Computed values

C in Fd-3m, Mo on C's site, with the pure elements as reservoirs by r2SCAN with HSE06 band edges (remark: not converged with the cell's size; not checked against measurements) → midgap formation energy 12.15 eV, most stable charge state with the Fermi level at midgap 0.00 e
BN in #216, interstitial sodium atom, Δμ_i = 0 for all elements, relative to the elemental phases by r2SCAN with HSE06 band edges (remark: a lower state may be missing; not checked against measurements) → midgap formation energy 13.42 eV, most stable charge state with the Fermi level at midgap 1 e
rhombohedral MoS₂, interstitial zinc atom, Δμ_i = 0 for all elements, relative to the elemental phases by hybrid DFT (HSE06) (remark: a lower state may be missing; not checked against measurements) → midgap formation energy 1.59 eV, most stable charge state with the Fermi level at midgap 1 e, defect formation energy of the +2 charge state for E_F at the valence band edge 0.28 eV, defect formation energy of the +1 charge state for E_F at the valence band edge 0.93 eV, defect formation energy of the 0 charge state for E_F at the valence band edge 1.89 eV
corundum-type Ga₂O₃, fluorine incorporated on the oxygen sublattice, Δμ_i = 0 for all elements, relative to the elemental phases by hybrid DFT (HSE06) (remark: not checked against measurements) → midgap formation energy -1.35 eV, most stable charge state with the Fermi level at midgap 1 e, defect formation energy of the +1 charge state for E_F at the valence band edge -3.67 eV
ZrHfO₄ in #4, aluminum incorporated on the hafnium sublattice, ordered alloy, elemental reference states for all atomic chemical potentials by r2SCAN with HSE06 band edges (remark: not checked against measurements) → midgap formation energy 3.48 eV, most stable charge state with the Fermi level at midgap -1 e
rhombohedral Sb₂Te₃ in #166, sodium incorporated on the antimony sublattice, Δμ_i = 0 for all elements, relative to the elemental phases by hybrid DFT (HSE06) (remark: an unsure finite-size correction; not checked against measurements) → midgap formation energy -1.74 eV, most stable charge state with the Fermi level at midgap -2 e, defect formation energy of the -2 charge state for E_F at the valence band edge -1.31 eV
2H-WSe₂, sulfur incorporated on the selenium sublattice, Δμ_i = 0 for all elements, relative to the elemental phases by r2SCAN+rVV10 with HSE06 band edges (remark: not checked against measurements) → midgap formation energy -0.44 eV, most stable charge state with the Fermi level at midgap 0.00 e
tetragonal TiBaO₃ in #99, zirconium incorporated on the barium sublattice, Δμ_i = 0 for all elements, relative to the elemental phases by rev-vdW-DF2 with HSE06 band edges (remark: the perfect host is probably unstable at 0 K; not checked against measurements) → midgap formation energy -1.20 eV, most stable charge state with the Fermi level at midgap 2 e
zinc-blende GaAs in F-43m, vanadium (V, which isn't a vacancy) on Ga's site, with the pure elements as reservoirs by r2SCAN with HSE06 band edges (remark: not checked against measurements) → midgap formation energy 0.76 eV, most stable charge state with the Fermi level at midgap 0.00 e
TiZrPb₂O₆ in #160, interstitial phosphorus atom, Δμ_i = 0 for all elements, relative to the elemental phases by hybrid DFT (HSE06) (remark: a lower state may be missing; an unsure finite-size correction; not checked against measurements) → midgap formation energy 0.73 eV, most stable charge state with the Fermi level at midgap 5 e, defect formation energy of the +5 charge state for E_F at the valence band edge -9.09 eV
B-Ta₂O₅ in #15, interstitial lithium atom, Δμ_i = 0 for all elements, relative to the elemental phases by hybrid DFT (HSE06) (remark: a lower state may be missing; not checked against measurements) → midgap formation energy -3.27 eV, most stable charge state with the Fermi level at midgap 1 e, defect formation energy of the +1 charge state for E_F at the valence band edge -5.65 eV
α-Al₂O₃, nitrogen incorporated on the oxygen sublattice, Δμ_i = 0 for all elements, relative to the elemental phases by hybrid DFT (HSE06) (remark: not checked against measurements) → midgap formation energy 4.55 eV, most stable charge state with the Fermi level at midgap -1 e, defect formation energy of the 0 charge state for E_F at the valence band edge 5.67 eV, defect formation energy of the -1 charge state for E_F at the valence band edge 8.60 eV